First-principles data

formula	symmetry	theory	result
LiBaPu2Br8	#10	r2SCAN+rVV10	closest Li–Br contact distance 2.74 Å; closest Pu–Br contact distance 2.91 Å; closest Ba–Br contact distance 3.17 Å
Li3CeBi2S6	#12	DFT (r2SCAN)	closest Li–S contact distance 2.61 Å; closest Bi–S contact distance 2.80 Å; closest Ce–S contact distance 2.85 Å